Simulation summary

PBE+U gives neutral H in an interstitial position (Hᵢ) in rhombohedral NiO (nickelous oxide) in R3̄m, #166 (periodic cell with 28 atoms) a total magnetic moment per cell of 0.997 μ_B and a maximum local spin moment of 1.662 μ_B.

GGA-PBE gives neutral H in an interstitial position (Hᵢ) in monoclinic NaCo₅O₃F₅ in Cm, #8 (periodic cell with 28 atoms) (remark: not the ground state) a total magnetic moment per cell of 29 μ_B and a maximum local spin moment of 2.447 μ_B.

HSE predicts that S-site Cl (Cl(S)) (site 4 of 8) in trigonal Cd₃Zn₅S₈ in P3m1, #156 (4.17% Cl doping) (remark: doubtful) has a total magnetic moment per cell of 0.000 μ_B and a maximum local spin moment of 0.000 μ_B.

r²SCAN gives the neutral As vacancy (V(As)) (site 3 of 3) in rhombohedral Al₇P₄As₃ in R3m, #160 (periodic cell with 42 atoms) (remark: doubtful) a total magnetic moment per cell of 0.111 μ_B and a maximum local spin moment of 0.010 μ_B.

r²SCAN gives Ru-site Mn (Mn(Ru)) (next to 3 Ge, 6 Ru and 4 Si) in monoclinic Ru₂GeSi in P2₁, #4 (site fraction 1/16) (remark: doubtful: the moment doesn't fit the electron count, so bands are partly filled on this k-mesh) a total magnetic moment per cell of 3.963 μ_B and a maximum local spin moment of 3.301 μ_B.

GGA-PBE predicts that Bi substituting for Sr in SrHfO3 in Imma (1 in 6) (remark: doubtful) has a total magnetic moment per cell of 0.499 μ_B and a maximum local spin moment of 0.192 μ_B.

GGA-PBEsol gives Al-site Zn (Zn(Al)) in orthorhombic YAl₂N₃ in Cmc2₁, #36 (25% Zn doping) a total magnetic moment per cell of 0.934 μ_B and a maximum local spin moment of 0.174 μ_B.

HSE predicts that Si-site Ga (Ga(Si)) (site 1 of 2) in tetragonal LuSi₂NbO₈ in I4̄m2, #119 (site fraction 1/6) (remark: doubtful) has a total magnetic moment per cell of 1 μ_B.